Formula & Space group & System & Theory & E_vac − E_VBM [eV] \\
\hline
CsCl2 & I4/mmm & (110) surface, 10.0 Å film & DFT (PBEsol) & 5.88 \\
La2Fe2O3S2 & #139 & (100) facet, 3.9 Å slab & HSE06 hybrid DFT & 5.72 \\
ordered AgCl0.5Br0.5 & #42 & (010) facet, 5.9 Å slab & HSEsol & 6.89 \\
dibarium silicate & #11 & (010) facet, 14.2 Å slab & HSE06 hybrid DFT & 6.25 \\
ZnTa2O6 & P42/mnm & (100) surface, 7.1 Å film & HSE06 hybrid DFT & 8.56 \\
PoHgSe2 & #12 & 2D sheet, 2-layer stack & r2SCAN+D3(BJ) & 5.01 \\
TlGeF2Br & #11 & 2D sheet, 2-layer stack & TM & 5.85 \\
InGa2As2Sb & #44 & (100) facet, 4.2 Å slab & r2SCAN meta-GGA & 5.24 \\
Sr2AuN & #11 & (110) facet, 8.9 Å slab & HISS & 2.29 \\
VTeSe4 & #2 & 2D sheet, 1 layer thick & r2SCAN+rVV10 & 5.19 \\
In5N2PAs2 & R3m & (11-20) surface, 5.9 Å film & r2SCAN meta-GGA & 5.18 \\
TlHBr2 & I4/mcm & (100) surface, 7.3 Å film & HSE06 hybrid DFT & 6.65 \\
Hf3S2Se2Te2 & #5 & 2D sheet, 1 layer thick & mBEEF & 5.80 \\
PbBrI & #62 & (001) facet, 10.6 Å slab & r2SCAN meta-GGA & 6.74 \\
ScMoO4F & C2/m & (001) surface, 14.8 Å film & DFT (PBEsol) & 8.93 \\
CsHgTlCl6 & #149 & (11-20) facet, 13.7 Å slab & N12-SX & 8.08 \\